Simulation summary

compound, space group, case, method, remark, result
AlAsInP, P3m1, under biaxial strain of -1% in the (0001) plane, SevenNet-0+D3(BJ) (machine-learned potential), -, strain energy per atom 1.925 meV/atom; mean in-plane stress (negative in compression) -1.292 GPa
Ga6N3P2As, P3m1, -, r²SCAN, -, cell length a 3.543 Å; c 17.61 Å; ρ_calc 5.180 g cm⁻³; avg. NN distance r_NN 2.088 Å; minimum distance from As to its nearest neighbors 2.332 Å; largest As–ligand distance in the first coordination shell 2.460 Å
PdPtSe3Te, Pc, under biaxial strain of +3% in the (001) plane, optB88-vdW, doubtful: it relaxed to a cell whose proportions differ from the given one's by over 8%, strain energy per atom 11.90 meV/atom; mean in-plane stress (negative in compression) 2.463 GPa
BaCa2F6, P-3m1, +0.8% biaxial strain in the (0001) plane, PBEsol, -, cell volume per atom 15.6 Å³ per atom